Calculated properties

PBEsol predicts that Ga5Al5C6As2 (space group P3m1) has a calculated band gap E_g of 0.0 eV.
PBE gives Al3ScN4 (space group P-43m) (+1.6% uniaxial strain along [110], other dimensions held) a calculated band gap E_g of 3.2 eV.
MS2 predicts that ZrGeO4 (space group I-4m2) (+3% biaxial strain in the (110) plane) has a calculated band gap E_g of 3.1 eV.
PBEsol gives HfTi2VO8 (space group Cm) (+3% biaxial strain in the (001) plane) a calculated band gap E_g of 0.2 eV.